DFT results

Compound  Space group  System  Theory  E_vac − E_F [eV]
ScMn2Ga5  I4/mmm, tetragonal  (1 0 1)-oriented surface, terminated by Ga over Mn  r2SCAN  4.6